Computed values

With DFT-HSE06, we obtain for an In vacancy near the interface of Al2O3 on In-terminated InP(001) (0.2 Å into the InP from interface 1, the upper cation-terminated (001) face of InP against Al2O3, at a site bonded to 3 O + 2 P) (remark: one site in one model; the defect moves or rebonds away from this site; includes a wider rearrangement of the stack; this method missed its lab check) a Fermi level position above the InP VBM where the stable charge state changes between +3 and +1 of 0.84 eV, a trap level (+3/+1) below EC of InP of 0.48 eV, a trap energy ET − EV for the +3/+1 transition, with respect to the a-Al2O3 valence band of 2.56 eV and a separation between the amorphous Al2O3 conduction-band edge and the +3/+1 trap level, EC − Et of 2.88 eV.